Computed values

According to PBE+D3(BJ), antimony oxybromide (space group Pnma, No. 62) has a cell volume per atom of 21.0 Å³/atom.

At the r2SCAN+D3(BJ) level, Sn5ZnO6 (space group P4mm) shows a calculated smallest direct gap of 1.473 eV.